First-principles data

Formula; Space group; Theory; Calculated smallest direct gap [eV]; measured
orthorhombic germanium diselenide (GeSe₂); Fdd2; r²SCAN0; 3.503; GeSe2 (P21/c): band gap 2.5 eV (crystalline)
Zn2SnSe4; I-42m; GW (G0W0@HSE06); 2.178; -